{"compound": "bare AlN(10-10)", "system": "ordered monolayer of the sulfonic acid C8H18O3S (R-SO3H → RSO3* + H*, R = octyl, H* on a surface anion), 2.59 molecules per nm², 2 per cell", "method": "BEEF-vdW on rev-vdW-DF2 geometries", "remark": "this kind of calculation missed its lab check; such changes were mostly too negative", "change in work function on coating (the step in the vacuum level, with no band bending) [eV]": -0.25}
{"compound": "(111) face of bare rhodium", "system": "ordered monolayer of the carboxylic acid C7H5F9O2 (R-COOH → RCOO* + ½ H2, R = 1H,1H,2H,2H-perfluorohexyl), coverage 3.22 molecules nm⁻², 2 per surface cell", "method": "rev-vdW-DF2", "remark": "this kind of calculation missed its lab check; such changes were mostly too negative", "change in work function on coating [eV]": 0.53}
{"compound": "bare RuAl(110)", "system": "ordered monolayer of the thiol C11H25NS (R-SH → RS* + ½ H2, R = 11-aminoundecyl), 5.32 molecules per nm², 2 per cell", "method": "rev-vdW-DF2", "remark": "this kind of calculation missed its lab check; r2SCAN+rVV10's magnetism here may be an artefact; such changes were mostly too negative", "change in work function on coating [eV]": -0.75}
{"compound": "(111) face of bare gold", "system": "ordered monolayer of the carboxylic acid C13H10O2 (R-COOH → RCOO* + ½ H2, R = biphenyl-4-yl), coverage 3.92 molecules nm⁻², 2 per surface cell", "method": "BEEF-vdW on rev-vdW-DF2 geometries", "remark": "this kind of calculation missed its lab check; such changes were mostly too negative; without the herringbone reconstruction", "change in work function on coating [eV]": -0.89}
{"compound": "adsorbate-free NiAl(110)", "system": "ordered monolayer of the thiol C6H6S (R-SH → RS* + ½ H2, R = phenyl), coverage 3.46 molecules nm⁻², 2 per surface cell", "method": "optB88-vdW on rev-vdW-DF2 geometries", "remark": "this kind of calculation missed its lab check; such changes were mostly too negative; noisy by about 0.05 eV", "change in work function on coating [eV]": -1.11}
{"compound": "(100) face of bare copper", "system": "ordered monolayer of the thiol C6H5F9S (R-SH → RS* + ½ H2, R = 1H,1H,2H,2H-perfluorohexyl), coverage 3.16 molecules nm⁻², 1 per surface cell", "method": "rev-vdW-DF2", "remark": "this kind of calculation missed its lab check; without the metal adatoms that real thiolates bind; such changes were mostly too negative", "change in work function on coating [eV]": 0.11}
{"compound": "adsorbate-free MgO(100)", "system": "ordered monolayer of the amine C8H19N (R-NH2 → RNH2*, R = octyl), coverage 4.55 molecules nm⁻², 2 per surface cell", "method": "optB88-vdW on rev-vdW-DF2 geometries", "remark": "this kind of calculation missed its lab check; such changes were mostly too negative", "change in work function on coating (the step in the vacuum level, with no band bending) [eV]": -1.54}
{"compound": "adsorbate-free wurtzite-structure ZnO(10-10)", "system": "ordered monolayer of the amine C4H11N (R-NH2 → RNH2*, R = butyl), coverage 3.98 molecules nm⁻², 2 per surface cell", "method": "r²SCAN+rVV10 on rev-vdW-DF2 geometries", "remark": "this kind of calculation missed its lab check; such changes were mostly too negative", "change in work function on coating (the step in the vacuum level, with no band bending) [eV]": -2.45}